Calculated properties

formula & space group & case & theory & result \\
\hline
LaCuOS & P4/nmm & (100) surface & r2SCAN & surface energy σ 0.83 J/m^2 \\
hexagonal Ru$_{2}$Ba$_{5}$O$_{10}$ & P6$_{3}$/mmc, no. 194 & - & r2SCAN & volumetric mass density 6.31 g/cc; E$_{compound}$ − E$_{competing}$ phases 9 meV per atom; cohesive energy 5.36 eV per atom \\